- Zn2SSe (space group Pmm2): DFT-HSE06 theoretical energy gap 2.77 eV
- trigonal Sn$_{2}$SSe$_{3}$ (space group P$\bar{3}$m1), with the lattice vectors of Pt$_{2}$SSe$_{3}$: r2SCAN+rVV10 (remark: without LO-TO splitting) highest phonon wavenumber at q = 0 (without LO–TO splitting) 322 cm^-1
- monoclinic SnO$_{2}$ (space group Cc): SevenNet-l3i5 (machine-learned potential) formation enthalpy -1.29 eV per atom [measured: SnO2 (tetragonal, P42/mnm): formation enthalpy -580.7 kJ/mol (298 K)]
- hexagonal AcCsTe$_{2}$ (space group P6$_{3}$/mmc): DFT-PBEsol compression modulus 25 GPa
- tetragonal InMg$_{2}$Rh$_{3}$ (space group P4/mmm): PET-OMat-S (machine-learned potential) G$_{H}$ 63.64 GPa, VRH-averaged elastic modulus E 162.7 GPa, elastic constant C$_{11}$ 186.4 GPa, elastic constant C$_{12}$ 91.60 GPa, elastic constant C$_{13}$ 88.62 GPa, elastic constant C$_{33}$ 192.1 GPa
- HfTiSi (space group P4/nmm), +1.6% uniaxial strain along [110]: TM V/N 17.0 Å³ per atom
- monoclinic Zn$_{3}$PbSe$_{2}$Te$_{2}$ (space group Cm): DFT (LDA) V/N 28.3 Å³ per atom
- rhombohedral In$_{2}$SbAlAs$_{4}$ (space group R3m): PET-OMAD-S (machine-learned potential) (remark: without LO-TO splitting) highest phonon wavenumber at q = 0 (without LO–TO splitting) 336 cm^-1
- monoclinic AgCuGeSeTe$_{2}$ (space group P2$_{1}$): DFT-r2SCAN average distance d$_{avg}$ from Ag to the 4 nearest atoms 2.760 Å, average distance d$_{avg}$ from Cu to the 4 nearest atoms 2.521 Å
- 2H-AlAgO$_{2}$, -1.5% (11$\bar{2}$0) biaxial strain: DFT-HSE06 theoretical energy gap 3.03 eV [measured: unstrained AlAgO2 (orthorhombic β, Pna21): band gap 2.95 eV]
- orthorhombic Nb$_{2}$C (space group Pnnm): DFT-PBEsol near-Fermi-level density of states (DOS, window half-width ≈ 0.2 eV) 0.458 states/eV per atom, direction-averaged Drude plasma frequency 4.081 eV, mean ρ$_{0}$ × λ over crystal directions 13.48 10⁻¹⁶ Ω m², total-energy difference E − E_P$\bar{3}$m1 -13.30 meV/atom
- orthorhombic MoW$_{2}$NbC$_{4}$ (space group Cmm2): DFT-PBEsol lowest zone-center optical phonon frequency (negative if imaginary) 188.0 cm^-1, λ 0.388, electronic mean free path at T = 300 K 8.789 nm
- CaMgAu2 (space group P4/mmm), +1.2% shear strain between [100] and [001]: WC near-Fermi-level density of states (DOS, window half-width ≈ 0.2 eV) 0.404 states/eV per atom, mean Fermi speed 8.205 10⁵ m/s
- YPtGe (space group P63mc): BEEF-vdW formation enthalpy -1.04 eV per atom
- trigonal CdBe$_{5}$Te$_{6}$ (space group P31m): TPSS theoretical energy gap 2.16 eV
- monoclinic Zn$_{2}$HgCdSe$_{4}$ (space group Cm), +2% strain applied along the [100] axis: DFT-r2SCAN theoretical energy gap 0.74 eV